Calculated properties

Formula, Space group, System, Theory, Remark, Result
lanthanum tungsten oxide La2WO6, Pmn21, -2.25% equibiaxial strain in (001), HISS, doubtful, hole mass (harmonic mean over directions) 2.263 m_e
nickel orthosilicate spinel, -, -1% axial strain in the [111] direction, PBEsol, doubtful, hole mass (harmonic mean over directions) 1.457 m_e
SrBi2O4, C2/m, -2% biaxial strain in the (100) plane, r²SCAN+D3(BJ), doubtful, hole mass (harmonic mean over directions) 1.470 m_e
C8H6N2O2Se4, P-1, same cell size and shape as C8H6N2O2S4, rVV10, -, hole mass (harmonic mean over directions) 0.295 m_e
C4H12Br6O4Ta2, P-1, -, TASK, doubtful, hole mass (harmonic mean over directions) 6.201 m_e
ScGeIO6, P312, -, r2SCAN, doubtful: the cell's symmetry or starting geometry may have kept it from a lower structure, hole mass (harmonic mean over directions) 0.610 m_e; median energy of the optical transitions 7.132 eV
yttrium scandium gallium nitride YScGa2N4, I-4m2, -, r2SCAN, -, hole mass (harmonic mean over directions) 0.531 m_e; median energy of the optical transitions 5.934 eV
C22H24S2, P-1, at a pressure of 3 GPa, rVV10, doubtful: the cell isn't fully relaxed, hole mass (harmonic mean over directions) 1.706 m_e
Nb2GeO6, C2/c, same cell size and shape as Nb2SnO6, r2SCAN, -, hole mass (harmonic mean over directions) 1.608 m_e
delafossite LaCuO2, R-3m, -1.6% biaxial strain in the (10-10) plane, r2SCAN, doubtful, hole mass (harmonic mean over directions) 1.965 m_e
CH4N2S, Pmc21, -, PBEsol+D3, -, hole mass (harmonic mean over directions) 1.610 m_e
C2H6Hg, P21/c, under +3.38% shear between [001] and [010], r²SCAN+D3(BJ), doubtful, hole mass (harmonic mean over directions) 1.246 m_e